free pair of neutral rubidium and tungsten atoms, state: lowest found, energy reference: free atoms by scalar-relativistic r²SCAN (remark: not checked against measurements; lacks spin-orbit coupling, which matters here) -> interaction energy (1.1 Å apart) 146.3 eV, interaction energy (1.2 Å apart) 96.00 eV, interaction energy (1.3 Å apart) 63.63 eV, interaction energy (1.4 Å apart) 42.51 eV, interaction energy (1.5 Å apart) 28.63 eV, interaction energy (1.6 Å apart) 19.45 eV